Ga4AsN3 in P-43m by WC (remark: doubtful: it includes the strain energy of another functional's geometry) -> energy of mixing from GaAs and GaN in the F-43m structure 288.8 meV/atom